We ran r2SCAN on carbon oxysulfide (R3m) and found that its NLO coefficient d_powder is 0.70 pm/V, its max. d_SHG (all polarizations parallel) is 1.03 pm/V and its Miller's delta is 0.194 pm/V.
Experiment gives Ag3PO4 (P-43n) a refractive index of 1.975 (cubic H2_1, at 589 nm). When Ag3PO4 (P-43n) is calculated with r2SCAN, the NLO coefficient d_powder is 7.33 pm/V, the max. d_SHG (all polarizations parallel) is 10.0 pm/V, the refr. index is 2.026 and the Miller's delta is 0.245 pm/V.
When Bi1 O3 Y1 (R3c) is calculated with r2SCAN, the NLO coefficient d_powder is 9.32 pm/V, the max. d_SHG (all polarizations parallel) is 12.4 pm/V and the Miller's delta is 0.160 pm/V.
When gamma-lithium beryllium silicate is calculated with r2SCAN, the NLO coefficient d_powder is 0.08 pm/V, the max. d_SHG (all polarizations parallel) is 0.11 pm/V and the Miller's delta is 0.019 pm/V.